DFT results

rev-vdW-DF2 gives the Al-terminated γ-TiAl(110) surface reaction TiCl4* + Al(N(CH3)2)3* → TiCl3* + Al(N(CH3)2)3Cl* a titanium-chlorine distance in the activated complex (bond being broken) of 2.90 Å, an Al-Cl separation at the saddle point for the nascent bond of 2.78 Å, an imaginary frequency of the transition state (magnitude, rigid slab) of 125 cm^-1, a net atomic Bader charges summed over the adsorbate in the transition state of -2.23 e and a ZPE correction to the forward barrier of 0.01 eV.